Computed values

compound & case & method & result \\
\hline
transition state of the gas-phase reaction Hf(MeCp)2(CH3)2 + HOSiH2OSiH2OH → Hf(OSiH2OSiH2OH)(MeCp)2(CH3) + CH4 & singlet path, step 2 of 2; path: direct proton transfer from the second OH; second reactant: a molecular model of a pair of neighbouring silanols; surface modeled: silica & ωB97X-D3(BJ) & d(Hf–C) for the bond broken by the reaction 4.82 angstrom; Mayer bond order of the Hf–C bond broken in the reaction 0.00; H-O distance (shorter bond that the reaction breaks) 1.24 Å; H-O Mayer bond order (shorter bond that the reaction breaks) 0.39; H-O distance (longer bond that the reaction breaks) 5.99 Å; H-O Mayer bond order (longer bond that the reaction breaks) 0.00 \\
transition state of the gas-phase reaction Hf(MeCp)2(CH3)2 + Si(O)(OSiH3)2 → Hf(OSi(OSiH3)2(cyclo[C(CH3)CHCHCHCH]))(MeCp)(CH3)2 & singlet path; second reactant: a molecular model of a silanone, which is an Si=O; surface modeled: silica & ωB97X-D3(BJ) & length of the breaking Hf–C bond 2.50 angstrom; Hf-C Mayer bond order (breaking bond) 1.49; distance between the Hf and O atoms of the bond being made 2.27 angstrom; Mayer bond order between the bond-forming Hf and O atoms 0.36; distance between the Si and C atoms of the bond being made 2.82 angstrom; Mayer bond order between the bond-forming Si and C atoms 0.17 \\
transition state of the gas-phase reaction Hf(MeCp)2(CH3)2 + cyclo[NHSiH2NHSiH2] → Hf(NHSiH2NHSiH2(cyclo[C(CH3)CHCHCHCH]))(MeCp)(CH3)2 & singlet path; second reactant: a molecular model of a silazane ring of two Si; surface modeled: silicon nitride & ωB97X-D3(BJ) & length of the breaking Hf–C bond 2.64 angstrom; Hf-C Mayer bond order (breaking bond) 0.61; length of the breaking Si–N bond 2.06 angstrom; Si-N Mayer bond order (breaking bond) 0.57; distance between the Hf and N atoms of the bond being made 2.22 angstrom; Mayer bond order between the bond-forming Hf and N atoms 0.66 \\